Mn substituting for Al (Mn_Al) in ScAl [Pm-3m] (chemical-potential range limited by precipitation of the pure elements or by vacancies forming spontaneously, without other compounds as competing phases) was studied in r2SCAN meta-GGA (remark: not checked against measurements), where its solution energy (Sc-rich, Mn from bulk Mn) equals -0.32 eV and its solution energy (Al-rich, Mn from bulk Mn) equals 0.66 eV.
the gas-phase abstraction Ru(dmbd)(CO)3 + O → Ru(CH3C(CH2)C(CH2)CH2)(CO)3 + OH (dmbd: 2,3-dimethylbutadiene) was studied in ωB97X-D3(BJ), where its reaction entropy at 298 K and 1 bar equals 29.5 J/(mol K) and its zero-point contribution to the reaction enthalpy equals -14.2 kJ/mol.
Within LAK on r2SCAN geometries, an O atom (bonded to 1 In and 3 Zn; 2.88 Å from the defect) at an O vacancy (charge 0; the missing O was bonded to 2 In and 2 Zn; nearest metals Zn at 1.8 Å, In at 2.2 Å, In at 2.2 Å, Zn at 2.4 Å and Zn at 3.1 Å) in In-Zn-O in the amorphous phase (In:Zn at. ratio 1:3) (remark: such values missed their lab check; a learned potential made the glass; it may ionize in a larger cell) is found to have a quadrupole coupling C_Q of ¹⁷O of 1.49 MHz.
Within HISS, the vacancy–Ca complex (Va_Al–Ca_Al) in w-AlN (net spin moment: 2 μB for charge -2, 1 μB for charge -3, metastable defect configuration for charge -2) (remark: the pair isn't bound at some charges; this method missed its lab check) is found to have a transition level above valence band (-2/-3) of 3.13 eV and a transition level below conduction band (-2/-3) of 3.49 eV.
Within r2SCAN meta-GGA, Si on Ga's site next to a vacancy of As in CuAu-I ordered InGaAs2 [P-4m2] (In and Ga in alternate (001) planes (the real alloy is mostly random), charge 0) (remark: such values missed their lab check, which had only other elements; one k-point can split like atoms by about 0.3 eV) is found to have an initial-state Ga 2p binding-energy shift from the perfect crystal (one atom 6.0 Å from the defect's centre) of -0.16 eV.
The reaction N-H* + Zr(MeCp)2Me(OMe) → N-Zr(MeCp)2(OMe)* + CH4 (first ligand exchange) on β-Si3N4(0001) with 6.0 NH2 and 6.0 NH per nm² (1.50 nm² cell) was studied in r2SCAN+rVV10, where its theoretical gap of the thin slab with its surface states (before the step) equals 3.70 eV and its theoretical gap of the thin slab with its surface states (at the transition state) equals 2.90 eV.
Within HSE06 on r2SCAN geometries, an O atom (bonded to 3 Ga; 3.02 Å from the defect) at an O vacancy holding two H (charge 0; as two H on metals; the missing O was bonded to 1 In, 1 Ga and 1 Zn; nearest metals Ga at 1.7 Å, Zn at 2.1 Å, In at 2.3 Å, Ga at 3.3 Å and Ga at 3.7 Å) in amorphous indium gallium zinc oxide with an atomic ratio of In:Ga:Zn = 1:4:1 (remark: such values missed their lab check; a learned potential made the glass) is found to have a quadrupole coupling C_Q of ¹⁷O of 4.92 MHz.
a bilayer of ZrSSe (Se-Zr-S from the bottom) on SnSe2 in AbC BcA stacking (sites lettered from the bottom, anions in capitals, strained to a common lattice) was studied in HSE06 on r2SCAN+rVV10 geometries (remark: not checked against measurements), where its theoretical band gap equals 1.30 eV.
Within PBEsol on HSE06 geometries, the Zr–C complex (Zr_Hf–C_O) in ferroelectric orthorhombic HfO2 (charge -1, spin 1/2, on the O site with 4 Hf at a mean 2.18 Å, about C1 symmetry, nucleus: O with 3 Hf at 2.14 to 2.22 Å and 1 Zr at 2.27 Å, 2.53 Å from the atom with the most spin) (remark: this charge is never the stable one; the electron may be partly the host's own) is found to have an isotropic ¹⁷O hyperfine coupling a of -19.7 MHz, an axial ¹⁷O hyperfine coupling b (A∥ = a + 2b) of -9.76 MHz, a quadrupole coupling eQVzz/h of ¹⁷O of 1.09 MHz and a net spin on the atom (in its Voronoi cell) of 0.066 electrons.
Within DFT-LDA, Ga-La codoped zincblende AlN with 16.7% and 16.7% of the cations replaced, respectively (relaxed lattice parameters and positions (zero stress), one Al32Ga8La8N48 SQS, no configurational averaging) (remark: not checked against measurements; sensitive to the k-mesh or electronic state) is found to have an energy relative to the wurtzite phase of 26.8 meV per formula unit.
An O atom (bonded to 1 Ga and 3 Zn; to 1 Ga and 2 Zn without the defect; 2.69 Å from the defect) at interstitial H (charge -1; as H on metal; nearest metals Zn at 1.9 Å, In at 1.9 Å, Zn at 2.2 Å, Zn at 2.5 Å and Zn at 3.2 Å) in amorphous indium gallium zinc oxide with an atomic ratio of In:Ga:Zn = 1:1:4 was studied in r2SCAN meta-GGA (remark: such values missed their lab check; a learned potential made the glass; usually not the lowest form at this charge; includes a lasting rearrangement of the glass), where its quadrupole coupling C_Q of ¹⁷O equals 3.71 MHz and its field-gradient asymmetry η equals 0.26.
gaseous NiH(dmap) (name: (1-dimethylamino-2-propoxo)hydridonickel) was studied in binary-encounter-Bethe (BEB) theory on G0W0 levels//ωB97X-D3(BJ) (remark: not checked against measurements), where its total electron-impact ionization cross section at 10 eV equals 0.199 Å², its total electron-impact ionization cross section at 12 eV equals 0.932 Å², its total electron-impact ionization cross section at 15 eV equals 2.68 Å², its total electron-impact ionization cross section at 20 eV equals 6.82 Å², its total electron-impact ionization cross section at 30 eV equals 13.4 Å² and its total electron-impact ionization cross section at 50 eV equals 19.5 Å².